{"formula": "extra La atom in OSG (SiCOH) in which one quarter of the bridges are CH2", "case": "charge +1, mean over cells", "xc": "r²SCAN", "remark": "the glass is a bond-switching model", "Bader atomic charge of La at the migration starting point [e]": 2.10, "total magnetization at the starting point of the migration path [Bohr magnetons]": 0, "d_min(La–X), X = any atom, migration initial state [Å]": 2.11, "lattice strain energy of the amorphous network before the migration jump [eV]": 6.34}